We ran r2SCAN+rVV10 with HSE06 band edges on P4/nmm LaOF(101) on P63/mmc InSe(0001) and found that its valence offset (film less substrate) is -0.943 eV and its conduction offset (film less substrate) is 4.33 eV. We ran r2SCAN+rVV10 with HSE06 band edges on the SrF₂(111)/Cs₂O(0001) heterointerface and found that its valence offset (film less substrate) is -6.78 eV and its conduction offset (film less substrate) is 0.0203 eV. When the monoclinic ZrO₂(111̄)/BaS₃(001) heterointerface is calculated with r2SCAN+rVV10 with HSE06 band edges, the valence offset (film less substrate) is -1.72 eV and the conduction offset (film less substrate) is 1.03 eV. When the InPO₄(011)/AlGa₃N₄(010) [wurtzite (11-20)] heterointerface is calculated with r2SCAN+rVV10 with HSE06 band edges, the valence offset (film less substrate) is -1.27 eV and the conduction offset (film less substrate) is -0.471 eV. We ran r2SCAN+rVV10 with HSE06 band edges on the MgMoN₂(0001)/SrMg₂Bi₂(0001) heterointerface and found that its valence offset (film less substrate) is 0.224 eV and its conduction offset (film less substrate) is 0.938 eV. We ran r2SCAN+rVV10 with HSE06 band edges on the MgBr₂(0001)/Al₅C₃N(0001) heterointerface and found that its valence offset (film less substrate) is -3.22 eV and its conduction offset (film less substrate) is -0.0656 eV. We ran r2SCAN+rVV10 with HSE06 band edges on the AlN(101̄0)/Zn₂V₂O₇(110) heterointerface and found that its valence offset (film less substrate) is 1.75 eV and its conduction offset (film less substrate) is 3.94 eV. We ran r2SCAN+rVV10 with HSE06 band edges on the NaCl(100)/trigonal Si₃N₄(101̄0) heterointerface, coincidence cell 2 and found that its valence offset (film less substrate) is -1.69 eV and its conduction offset (film less substrate) is -1.15 eV. We ran r2SCAN+rVV10 with HSE06 band edges on the KBr(100)/TmN(100) heterointerface, coincidence cell 2 (remark: 4f levels left out) and found that its valence offset (film less substrate) is -2.99 eV and its conduction offset (film less substrate) is 1.59 eV. We ran r2SCAN+rVV10 with HSE06 band edges on the Bi₂O₂Te(101)/NaCl(100) heterointerface and found that its valence offset (film less substrate) is 3.28 eV and its conduction offset (film less substrate) is -3.20 eV. We ran r2SCAN+rVV10 with HSE06 band edges on the SrS(100)/cubic CdS(110) heterointerface and found that its valence offset (film less substrate) is 0.318 eV and its conduction offset (film less substrate) is 1.62 eV. When the MgI₂(0001)/RuGa₂(001) heterointerface is calculated with r2SCAN+rVV10 with HSE06 band edges, the valence offset (film less substrate) is -3.04 eV and the conduction offset (film less substrate) is 0.506 eV.